| Formula | Symmetry | Case | Theory | Remark | Result |
|---|---|---|---|---|---|
| VNaKF₆ | F4̄3m, #216 | biaxially strained by +2% in the (001) plane | PBE | - | density of states within about 0.2 eV of the Fermi level 0.791 states/eV per atom; spin polarisation near the Fermi level 100 %; largest spin moment on one atom 0.957 μB |
| TiBaO₂S | Pm, #6 | - | r2SCAN | doubtful: it includes the strain energy of another functional's geometry | energy of formation -2.79 eV/atom |
| ReSTe | R3m | - | PBE+D3(BJ) | - | density of states within about 0.2 eV of the Fermi level 0.809 states/eV per atom; mean Fermi velocity 2.923 10⁵ m/s; shear modulus (Hill average) 23.52 GPa; Young's modulus (Hill average) 61.69 GPa; elastic constant C11 135.9 GPa; elastic constant C12 18.69 GPa |
| SnSi₅C₆ | P3m1, #156 | uniaxially strained by -4.5% along [0001] | HSEsol | - | calculated band gap 1.54 eV |